DFT results

* AlCaCl5 in C2/c: HSE06 (remark: doubtful: it includes the strain energy of another functional's geometry) formation enthalpy -1.95 eV per atom
* Cs2SF2Br4 in I4/mmm: HSE06 formation enthalpy -1.29 eV per atom